Simulation summary

Task: estimate the HSE06 result for TaNi2Te3 (P21/m) (r2SCAN structure, axes b < a < c) (remark: without dispersion, so weakly bound layers or chains may lie too far apart).
Answer: ρλ product (constant mean free path, from the direction-averaged conductivity) 40.6 ×10⁻¹⁶ Ω m²

Q: What does r²SCAN give for Cd3In (Pm-3m) (remark: not checked against measurements; the lattice has imaginary phonons at 295 K in one or more functionals)?
A: The ρ₀λ figure of merit in the constant-mean-free-path approximation is 8.59 ×10⁻¹⁶ Ω m².